Simulation summary

Crystal  Symmetry  System  Theory  Remark  net magnetization [μB/atom]  measured
YCr2AlO6  R3  R3 order with 12% unlike pairs  r²SCAN+rVV10  not the ground state  0.6  -
VCo$_2$Sn  Fm$\bar{3}$m  -  DFT-LDA  -  0.5  saturation moment per atom = 0.302 μB (L2_1 Heusler)
Fe$_3$Pt$_2$PdNi$_6$  Pmm2  pressure: 7.5 GPa  r²SCAN-L  -  1.2  -
Hf3VS4Se4  P-3m1  -  rev-vdW-DF2  -  0.1  -